Computed values

We ran transition-state theory on ωB97M-V//r2SCAN+rVV10 on the reaction AsH3(g) + H* → AsH2* + H2(g) (exchange with a surface group; the two bonds swap partners) at a surface Si atom on Si(110)-H surface (A = 1.25 nm² per surface cell) (remark: not checked against measurements) and found that its log10 of the rate in s⁻¹ per unoccupied site for gas-phase reactant at 1 Torr crossing the barrier at 400 °C is -14.1, its log10 of the rate in s⁻¹ per unoccupied site for gas-phase reactant at 1 Torr crossing the barrier at 600 °C is -10.1, its log10 of the rate in s⁻¹ per unoccupied site for gas-phase reactant at 1 Torr crossing the barrier at 800 °C is -7.5 and its log10 of the rate in s⁻¹ per unoccupied site for gas-phase reactant at 1 Torr crossing the barrier at 1000 °C is -5.7.